With r2SCAN+rVV10 with HSE06 band edges, we obtain for Fm-3m PbTe(110) on Ia-3 Pr2O3(110) (remark: 4f levels left out) a VBO (film − the substrate) of 2.11 eV and a CBO (film − the substrate) of -2.55 eV. With r2SCAN+rVV10 with HSE06 band edges, we obtain for KCl(110) on an In5Cl9(01-12) substrate a VBO (film − the substrate) of -0.384 eV and a CBO (film − the substrate) of 2.53 eV. With r2SCAN+rVV10 with HSE06 band edges, we obtain for Bi2O2Te(112) on a BaMg2As2(10-11) substrate a VBO (film − the substrate) of -0.178 eV and a CBO (film − the substrate) of -1.55 eV. With r2SCAN+rVV10 with HSE06 band edges, we obtain for rhombohedral InSe(0001) on a BeSe(111)A substrate, lattice match 2 a VBO (film − the substrate) of -0.152 eV and a CBO (film − the substrate) of -2.36 eV. With r2SCAN+rVV10 with HSE06 band edges, we obtain for ZnTe(110) on a RbHoSe2(10-14) substrate (remark: 4f levels left out) a VBO (film − the substrate) of 0.501 eV and a CBO (film − the substrate) of -0.0292 eV. Calculations on Fddd SrN6(011) on Cmcm SnSe(010), fit 2 with r2SCAN+rVV10 with HSE06 band edges yield a VBO (film − the substrate) of -2.26 eV and a CBO (film − the substrate) of 2.17 eV. With r2SCAN+rVV10 with HSE06 band edges, we obtain for Sm2O2Se(01-11) on a CuGaS2(101) substrate (remark: 4f levels left out) a VBO (film − the substrate) of -0.100 eV and a CBO (film − the substrate) of 0.688 eV. Calculations on Pnma SrSnO3(010) on Fm-3m CrN(100) with r2SCAN+rVV10 with HSE06 band edges yield a VBO (film − the substrate) of -2.86 eV and a CBO (film − the substrate) of -0.901 eV. Calculations on Ba2SnO4(001) on a Ge(110) substrate, lattice match 2 with r2SCAN+rVV10 with HSE06 band edges yield a VBO (film − the substrate) of -3.33 eV and a CBO (film − the substrate) of 0.419 eV. With r2SCAN+rVV10 with HSE06 band edges, we obtain for Ag2BaSnSe4(010) on a Ba2NF(0001) substrate a VBO (film − the substrate) of -0.235 eV and a CBO (film − the substrate) of -1.20 eV. With r2SCAN+rVV10 with HSE06 band edges, we obtain for KZnF3(110) on a CuInSe2(110) substrate a VBO (film − the substrate) of -3.87 eV and a CBO (film − the substrate) of 1.77 eV. Calculations on Fm-3m SrF2(111) on I4/mcm TlInSe2(100) with r2SCAN+rVV10 with HSE06 band edges yield a VBO (film − the substrate) of -3.98 eV and a CBO (film − the substrate) of 4.14 eV. With r2SCAN+rVV10 with HSE06 band edges, we obtain for WSe2(0001) on a CsAgO(101) substrate a VBO (film − the substrate) of -0.478 eV and a CBO (film − the substrate) of -1.80 eV. Calculations on PbZrO3(001) on a BaCu2O2(001) substrate with r2SCAN+rVV10 with HSE06 band edges yield a VBO (film − the substrate) of -0.639 eV and a CBO (film − the substrate) of 0.310 eV. With r2SCAN+rVV10 with HSE06 band edges, we obtain for InP(110) on a NdAlO3(11-20) substrate (remark: 4f levels left out) a VBO (film − the substrate) of 2.71 eV and a CBO (film − the substrate) of -1.58 eV. With r2SCAN+rVV10 with HSE06 band edges, we obtain for Fm-3m K2Se(111) on Pm-3m SrTiO3(100) a VBO (film − the substrate) of 1.74 eV and a CBO (film − the substrate) of 1.37 eV. Calculations on GaAs(110) on a Si(110) substrate with r2SCAN+rVV10 with HSE06 band edges yield a VBO (film − the substrate) of 0.165 eV and a CBO (film − the substrate) of 0.355 eV. Measurements on the interface of Si with GaAs find a valence band offset of 0.05 eV (Si's edge is the higher, (110) face, amorphous Si on GaAs(110), photoemission) and a conduction band offset of 0.19 eV (in size, (110) face, amorphous Si on GaAs(110), photoemission). Calculations on Fd-3m Ge(111) on Pnma BiCuS2(100), fit 2 with r2SCAN+rVV10 with HSE06 band edges yield a VBO (film − the substrate) of 0.858 eV and a CBO (film − the substrate) of 0.327 eV. Calculations on LiO(10-10) on a Sb2Se3(100) substrate with r2SCAN+rVV10 with HSE06 band edges yield a VBO (film − the substrate) of 0.180 eV and a CBO (film − the substrate) of 3.20 eV. With r2SCAN+rVV10 with HSE06 band edges, we obtain for P21/c Ca3WO6(10-1) on I-43m Li3NbO4(110) a VBO (film − the substrate) of 0.591 eV and a CBO (film − the substrate) of -0.273 eV. With r2SCAN+rVV10 with HSE06 band edges, we obtain for Pr2O2S(01-11) on a SnO2(100) substrate (remark: 4f levels left out) a VBO (film − the substrate) of 2.51 eV and a CBO (film − the substrate) of 3.53 eV. With r2SCAN+rVV10 with HSE06 band edges, we obtain for AlN(11-20) on a TaON(100) substrate a VBO (film − the substrate) of -0.909 eV and a CBO (film − the substrate) of 1.66 eV. Calculations on cubic HfO2(110) on a Mg3P2(110) substrate with r2SCAN+rVV10 with HSE06 band edges yield a VBO (film − the substrate) of -2.71 eV and a CBO (film − the substrate) of 0.488 eV. With r2SCAN+rVV10 with HSE06 band edges, we obtain for cubic C(111) on a NaRhO2(10-14) substrate a VBO (film − the substrate) of -0.849 eV and a CBO (film − the substrate) of 1.21 eV.